{"formula": "zinc-blende GaAs", "sg": "#216", "case": "ruthenium replacing gallium, charge +1, atom: As with 1 Ru at 2.37 Å and 3 Ga at 2.50 Å, 2.4 Å from the defect", "xc": "PBEsol ΔSCF on r2SCAN geometries", "remark": "such values missed their lab check; one k-point can split like atoms by about 0.3 eV", "As 3d binding energy shift with respect to the pristine bulk [eV]": 0.26}
{"formula": "As-terminated In0.5Ga0.5As(001)/Al2O3 heterostructure", "case": "As atom (bonded to 1 Ga at 2.49 Å, 1 As at 2.50 Å and 1 In at 2.63 Å; 0.0 Å from the defect's centre; 1.0 Å into the In0.5Ga0.5As from the interface) at an As dangling bond (backed by one As, one Ga and one In) (charge -1; 1.0 Å into the In0.5Ga0.5As from the interface) in a stack", "xc": "HSE06 ΔSCF", "remark": "atoms' shifts narrowly missed their lab check; one small model of the interface; the alloy is an ordered stand-in", "As 3d core-level shift relative to the same atom in the defect-free structure [eV]": -1.24}